Crystal	Symmetry	System	Method	Remark	Result
ZrSn2S6	-	nanosheet	DFT-PBEsol	-	calculated smallest valence-to-conduction band gap at the same k-point 1.259 eV
Ag2CuSn	P3m1	at 5 GPa	DFT-PBE	-	electronic density of states near the Fermi level (within about 0.2 eV) 0.327 states/eV per atom; mean magnitude of the group velocity on the Fermi surface 9.472 10⁵ m/s
BIn2N3	P3m1	-	GW (G0W0@PBEsol)	-	calculated band-gap energy 0.89 eV
ordered Ta0.5Nb0.5P	Cm	-	DFT-PBEsol	doubtful	Hill-averaged shear modulus GH 112.9 GPa; polycrystalline Young's modulus (Hill) 287.3 GPa; Poisson's ratio (Voigt–Reuss–Hill average) 0.273; vL (polycrystal) 6.340 km s⁻¹; aggregate shear-wave velocity VS 3.543 km s⁻¹; Debye characteristic temperature from elastic data 470.9 K